Calculated properties

Crystal, Space group, Method, Volume [Å³ per atom]
PdPt2Zn, P4/mmm, DFT-r2SCAN, 14.7